Simulation summary

crystal, space group, case, functional, remark, result
gaseous BuPO3H2, -, name: butylphosphonic acid, binary-encounter-Bethe (BEB) theory on G0W0 levels//ωB97X-D3(BJ), not checked against measurements, "rate coefficient for ionization by electron impact (Maxwell–Boltzmann distribution, k_BT_e = 2 eV) 2.3e-16 m³/s; rate coefficient for ionization by electron impact (Maxwell–Boltzmann distribution, k_BT_e = 3 eV) 2.5e-15 m³/s; rate coefficient for ionization by electron impact (Maxwell–Boltzmann distribution, k_BT_e = 5 eV) 2e-14 m³/s; rate coefficient for ionization by electron impact (Maxwell–Boltzmann distribution, k_BT_e = 10 eV) 1.2e-13 m³/s"
SiH₄ adsorbed on the Si-terminated NbSi₂(101̄2) surface pre-covered by 6.5 Br nm⁻², -, simulation cell of 1.53 nm² in the surface plane, RPBE//rev-vdW-DF2, the same calculation in rev-vdW-DF2 missed its lab check on clean surfaces; the surface itself rearranges, binding energy to the surface (negative if bound) 0.13 eV
"Si(100)-(2×1), with one F on each dimer atom", -, "surface F atom (bonded to Si, and to Al of the adsorbate; 0.1 Å above the adsorbate-free surface's top heavy atom) beside intact adsorbed AlCl3, coverage 0.85 per nm²", r2SCAN+rVV10, "at best metastable, as a reacted form is lower", F-Si bond distance 1.72 angstrom; F(surface)-Al(adsorbate) bond distance 1.87 angstrom
Mn_Al substitutional defect at the Σ7 (321)[1̄11] symmetric tilt GB in RuAl (CsCl type), -, solute coverage of one atom per 1.00 nm², DFT-PBEsol, not checked against measurements, "effect of solute on work of separation, per solute atom, Rice-Wang (positive = cohesion-enhancing, negative = embrittling), ground-state solute site on either fracture surface 0.43 eV"
Nb segregated to the (213̄1) twin boundary of hcp Ru, -, "solute on the Ru site 2.2 Å away from the interface plane, boundary area of 0.93 nm² per solute atom", DFT-r2SCAN, this method missed its lab check, "solute binding energy relative to a substitutional site in bulk Ru, negative if bound -0.45 eV"
TiSi, Pnma, "magnesium on the silicon site (Mg_Si), rich limits from the elemental reference phases or the onset of spontaneous vacancy formation, neglecting secondary compound phases", DFT-r2SCAN, not checked against measurements, "defect formation energy of dissolved Mg, Ti-rich chemical potentials, bulk Mg reference 1.11 eV; defect formation energy of dissolved Mg, Si-rich chemical potentials, bulk Mg reference 2.72 eV"
rock salt Zn0.67Mg0.33O with Sn on 4.17% of the cation sites and compensating vacancies on 4.17% of the cation sites, -, "stress-free, one quasi-random Zn28Mg16Sn2O48 cell", r2SCAN+rVV10, -, cell volume normalized per cation site 19.18 Å^3
clean Re(0001) single-crystal surface, -, "ordered monolayer of the carboxylic acid C9H18O2 (R-COOH → RCOO* + ½ H2, R = octyl), 3.81 molecules/nm², 1 per cell", r2SCAN+rVV10 on rev-vdW-DF2 geometries, this kind of calculation missed its lab check; such changes were mostly too negative, coating-induced work function change -1.76 eV
AlP (F-43m) with Te on 3.12% of the P sites (7.6×10²⁰ cm⁻³), -, "periodic array of neutral dopants, at the undoped r2SCAN lattice, no spin-orbit coupling", TASK on r2SCAN geometries, not checked against measurements, "band velocity at EF normalised to the undoped value after correction for band folding by the dopant array 1.04; retained spectral weight (unfolded band, Fermi surface) 84 %; relative Te weight in the band's Fermi-surface states 3.1 %; projection of the pristine host band onto the atom the dopant replaces, at the Fermi surface 1.6 %"
an O vacancy near the interface of SiO2 on Si3N4 (model 2), -, "3.2 Å into the amorphous SiO2 from interface 1, at a site bonded to 2 Si", TASK, one site in one model; the same calculation in HSE06 missed its lab check, Fermi level above the amorphous Si₃N₄ VBM at which charge states 0 and -1 have equal formation energy 3.93 eV
bixbyite In₂O₃, -, "zinc-gallium pair (Zn_In–Ga_In), charge 0, spin 1/2, on the In site with 6 O at a mean 2.18 Å and the In site with 6 O at a mean 2.19 Å, about C1 symmetry, nucleus: In with 6 O at 2.13 to 2.31 Å, 2.31 Å from the atom with the most spin", r2SCAN on HSE06 geometries, "a lower, rearranged state exists; the isotropic part lacks core polarization", ¹¹⁵In isotropic hyperfine constant -48.6 MHz; ¹¹⁵In anisotropic HF coupling A_aniso (A∥ = A_iso + 2A_aniso) -2.36 MHz
"single ruthenium adatom at an A-type step, with its square microfacet, on Au(111)", -, -, transition-state theory on PBEsol with r2SCAN+rVV10's prefactor, "the same calculation in r2SCAN+rVV10 missed its lab check on barriers; the adatom is metastable, as it's lower once it enters or rearranges the surface", ledge-diffusion hop rate per path along the step bottom at 25 °C 0.23 s⁻¹; ledge-diffusion hop rate per path along the step bottom at 100 °C 100 s⁻¹; ledge-diffusion hop rate per path along the step bottom at 250 °C 110000 s⁻¹; ledge-diffusion hop rate per path along the step bottom at 400 °C 5.5e+06 s⁻¹
baddeleyite-type HfO₂, -, "strontium-sulfur pair (Sr_Hf–S_O), charge +1, spin 1/2, on the O site with 3 Hf at a mean 2.08 Å, about C1 symmetry, nucleus: S with 2 O at 1.66 to 2.03 Å, 3 Hf at 2.49 to 3.31 Å and 1 Sr at 2.74 Å, part of the defect and with the most spin", r2SCAN on HSE06 geometries, this charge is never the stable one, ³³S quadrupolar coupling constant CQ -47.8 MHz; spin-up minus spin-down electron count in the atom's Voronoi cell 0.469 electrons
CH₃CCHCCH₂ adsorbed on η2-CuAl(001) terminated by Al and Cu (axes b < c < a), -, -, RPBE//rev-vdW-DF2, the same calculation in rev-vdW-DF2 missed its lab check, energy of formation from CH₄(g) and H₂(g) 6.27 eV
alpha-Al₂O₃, -, "gallium-gallium pair (Ga_Al–Ga_Al), charge +1, spin 1/2, about C1 symmetry, nucleus: Al with 6 O at 1.85 to 1.97 Å, 3.31 Å from the atom with the most spin", DFT-HSE06, -, spin-up minus spin-down electron count in the atom's Voronoi cell -0.001 electrons; s-orbital spin population in the atom's PAW sphere -0.001 electrons; p-projected spin magnetization within the atom's PAW sphere -0.001 electrons
product complex for the gas-phase ligand-exchange reaction TaH(CH₃O)₄ + AlH₃ → TaH₂(CH₃O)₃ + AlH₂(CH₃O), -, 2S+1 = 1, r2SCAN-D4//ωB97X-D3(BJ), not checked against measurements, enthalpy at 298 K with respect to the infinitely separated reactants -158.7 kJ/mol
V_O defect in the interface region of Al₂O₃ on Si(001), -, "1.0 Å into the amorphous Al2O3 from interface 2, the lower (001) face of Si against Al2O3, at a site bonded to 2 Al + 1 Si, Fermi level at the VBM of Si, against O2 molecules", HISS, one site in one model; a nearby site is lower; a lower state of another sort isn't counted; not checked against measurements, formation energy for a defect charge of 0 4.84 eV
RhAl, Pm3̄m, "W randomly substituted for Rh, defect-to-lattice-site ratio 2.8:100, corresponding to 6% of the rhodium positions", DFT-PBEsol, -, Fermi-level DOS per atom 0.23 states/(eV atom)
hydroxylated (101) face of α-cristobalite SiO₂ with 4.9 OH nm⁻² present as single silanols, -, "band of the C-H stretch of CH3 bonded to N (the higher in wavenumber of 2 such; 4 modes per cell) at the reacting site after the step O-SiMe3* + Sn(NMe2)4 → O-Sn(NMe2)3* + SiMe3(NMe2) (earlier: SiMe3(NMe2) binds at O-H and loses NMe2 as HNMe2), lateral cell size 1.6 nm²", DFT-PBEsol, the product may have lower forms, average length of the bonds undergoing the stretching vibration 1.108 angstrom
CH₃N(C)CH₂CH(CH₃)O* → CH₃N(C)CH₂C(CH₃)O* + H* on Ni(111), -, -, harmonic transition-state theory on RPBE//rev-vdW-DF2, -, "base-10 logarithm of the forward reaction rate constant in s⁻¹ at 200 °C 2.8; base-10 logarithm of the forward reaction rate constant in s⁻¹ at 300 °C 4.8; base-10 logarithm of the forward reaction rate constant in s⁻¹ at 400 °C 6.1; 300 °C reverse rate constant per site at unit coverages, log10(k/s⁻¹) 7.9"
amorphous In-Ga-Zn oxide (In:Ga:Zn = 1:4:1), -, "O atom (bonded to 3 In; 3.48 Å from the defect) at an O vacancy holding one H (charge +1; as H on metal; the missing O was bonded to 3 Ga; nearest metals Ga at 1.7 Å, Ga at 1.9 Å, Ga at 2.4 Å, Ga at 3.6 Å and Ga at 3.8 Å)", HSE06 on r2SCAN geometries, such values missed their lab check; a learned potential made the glass, ¹⁷O quadrupole coupling C_Q (eQV_zz/h) 5.20 MHz
solid Hf2(C6H15NSi)2(NMe2)4 (C6H15NSi has SMILES CC[Si]([N-2])(CC)CC), -, "molecular crystal, space group P21/c, 2 formula units per primitive cell, hypothetical packing copied from the Ti analogue", rev-vdW-DF2, -, average hafnium–nitrogen bond length 2.047 angstrom; mean bridged Hf···Hf interatomic distance 3.034 angstrom; shortest intermolecular C···H distance 2.68 angstrom; shortest intermolecular hydrogen–hydrogen contact distance 2.17 angstrom; shortest intermolecular carbon–carbon contact distance 3.65 angstrom
Cu₂O, Pn3̄m, "interstitial hydrogen (Hᵢ), net magnetization 1 μB (q = 0), 0 μB (q = -1), metastable geometry for q = 0", r2SCAN + one-dimensional multiphonon theory with HSE06 coupling, "one vibration describes it poorly; the carrier changes its orbital on the way; from an extrapolated curve; such values missed their lab check badly, and real capture can be far faster", "direct NMP electron capture cross section, 300 K, charge state 0 2.2e-21 cm²"
hydrogenated amorphous silicon carbon nitride (SiCN:H) with 21 at.% H (model composition Si₄₆N₃₂C₂₆H₂₈), -, "reaction Si-C + H2 → Si-H + H-C of one molecule with one Si-C bond, one representative site, d(Si–C) = 1.91 Å, attacked Si bound to 2 N + 2 C, leaving C to 1 H + 3 Si, ∠Si–C–X = 97°, 112°, 127°", r2SCAN on r2SCAN+rVV10 geometries, not checked against measurements; the glass is a bond-switching model; this glass's gap and easiest reactions may be those of defects, relative energy ΔE of the reactant complex (free gas + empty glass = 0) 0.04 eV